Computed values

formula & system & functional & remark & overall reaction energy per atom removed [eV] \\
\hline
amorphous ZrF4 & reaction Zr* + 4 F* + 2 CO(g) → Zr vacancy + ZrF4(CO)2(g) at a top Zr atom (originally bonded to 6 F), 1.39 nm² cell & r2SCAN+rVV10 & not checked against measurements; one site of one small amorphous model & 2.35 \\